the aqueous equilibrium [Ga(H2O)6]³⁺ + C5H7O2⁻ ⇌ [Ga(C5H7O2)(H2O)4]²⁺ + 2 H2O, ligand, in any protonation state: acetylacetonate by DLPNO-CCSD(T)/CBS//B3LYP-D4 plus ωB97M-V/SMD solvation with no outer waters (remark: the same calculation in ωB97M-V/SMD missed its lab check; the method's mean absolute error on like measurements is 9.5 log units) => log10 of the association constant at 25 °C 25.4
the gas-phase dissociative ionization e⁻ + Sn(OH)3 → Sn(OH)2 + OH⁺ + 2 e⁻ by r²SCAN-D4//ωB97X-D3(BJ) (remark: not checked against measurements) => 0 K thermochemical threshold energy 14.87 eV
[NiCl3(H2O)3]⁻ dissolved in water, octahedrally coordinated, triplet spin state by ωB97M-V/SMD//B3LYP-D4 with no outer waters => partial charge on Ni from IAO population analysis 1.28 e, ⟨q_IAO⟩ of the Cl ligands -0.80 e, ⟨q_IAO⟩ of the H₂O ligands 0.04 e, IAO charge on the most positive H 0.414 e, spin population at the Ni center 1.75
wurtzite gallium(III) nitride, Ge_N defect, M_tot = 2 μ_B at q = +3, M_tot = 3 μ_B at q = +2 by r²SCAN + one-dimensional multiphonon theory with HSE06 coupling (remark: one charge is never the lowest (negative U); the same atoms are lower as another defect; the spin is unsure; a lower electronic state was found; one vibration describes it poorly; one charge would lose its carrier to a band; from an extrapolated curve; other routes probably dominate; depends on where the coupling is taken; such values missed their lab check badly, and real capture can be far faster) => direct multiphonon electron capture cross-section at 300 K, charge state +3 1.8e-14 cm²
zinc-blende indium(III) phosphide (F-43m, no. 216), B_i defect, q = +1, defect density 1×10²⁰ cm⁻³, without phonon-carrier scattering by r²SCAN + T-matrix and Boltzmann transport (remark: this method missed its lab check on dopants that give free carriers; the defect's scattering is probably a little low) => κL (300 K, massless defect, IFC perturbation only) 19.8 W/(m·K)
gas-phase reaction [Mg(vinyl)2]2 → 2 Mg(vinyl)2 by a collision-limit estimate on r²SCAN-D4//PBE0-D3(BJ) (remark: not checked against measurements) => upper limit of log10 k∞ (k∞ in s⁻¹) at 200 °C 3.2, upper limit of log10 k∞ (k∞ in s⁻¹) at 300 °C 6.1, upper limit of log10 k∞ (k∞ in s⁻¹) at 400 °C 8.1
amorphous InGaZnO4 of low density (5.53 g/cm³), Zn atom (bonded to 4 O; 2.47 Å from the defect) at an O vacancy holding one H (charge -1; as H on metal; the missing O was bonded to 1 Ga and 2 Zn; nearest metals Zn at 1.8 Å, Zn at 2.5 Å, Ga at 2.7 Å, Zn at 3.4 Å and Ga at 3.8 Å) by r2SCAN (remark: not checked against measurements; a learned potential made the glass; metals trap two of the electrons, and in HSE06 such forms are almost never as stable as charge +1; without the cell's charged background, about 0.2 eV higher per unit of positive charge; with the core hole its sign may differ) => initial-state Zn 1s core-level binding energy shift relative to the Zn average in the defect-free film 0.10 eV, initial-state chemical shift of the Zn 1s XPS binding energy from the same atom's defect-free value 0.48 eV
fluorinated (-111) facet of m-HfO2 carrying 18.3 F per square nanometre, ligand transfer F* + GeCl4 → Cl* + GeFCl3, which hands Cl to a top Hf atom (originally bonded to 5 F and 3 O), periodic surface cell, 1.31 nm² in area by RPBE//r²SCAN+rVV10 (remark: r2SCAN+rVV10 missed its lab check on barriers; other bonds change too; the product has a lower form; the starting site has a lower form; the surface is metastable, as it has a lower form) => maximum energy climb along the path through desorption, from any state to a later one 1.94 eV
polar orthorhombic (Pca21) HfO2 with Sr on 6.25% of the cation sites and compensating vacancies on 3.12% of the O sites, with the dopants filling adjacent cation planes in turn, normal to the polar phase's b axis, Pbcm-mediated uniform switching, O displaced through the metal planes, Hf30Sr2O62 supercell, no external stress by HSE06 on r²SCAN+rVV10 geometries (remark: not checked against measurements) => polarization reversal barrier 226.3 meV per formula unit
gaseous TiCl4(PMe3)⁻, doublet, anion of: tetrachloro(trimethylphosphine)titanium by ωB97X-D3(BJ) => zero-point energy 3.271 eV
bare Ir(111) slab, Cl atom (in Cl3MoO; bonded to Mo, and to Ir of the surface; Cl-Mo 2.38 Å, Cl-surface Ir 2.42 Å) of reacted MoOCl4 (split into Cl3MoO (on Ir) and Cl (on Ir)), areal coverage of 0.98 per square nanometer by PBEsol ΔSCF on r²SCAN+rVV10 geometries (remark: its lab check passed, but had no case like this; other products may be lower) => chlorine 2p3/2 electron binding energy below the Fermi level after calibration against a single experimental peak 198.70 eV
amorphous Ga-Zn oxide (Ga:Zn = 1:2), Zn atom (bonded to 4 O; 3.08 Å from the defect) at interstitial H (charge +1; as a hydroxyl; nearest metals Ga at 2.4 Å, Zn at 2.5 Å, Zn at 2.6 Å, Ga at 2.8 Å and Zn at 3.1 Å) by r2SCAN (remark: not checked against measurements; a learned potential made the glass; without the cell's charged background, about 0.2 eV higher per unit of positive charge; with the core hole its sign may differ) => initial-state Zn 1s core-level binding energy shift relative to the Zn average in the defect-free film 0.36 eV, initial-state chemical shift of the Zn 1s XPS binding energy from the same atom's defect-free value 0.08 eV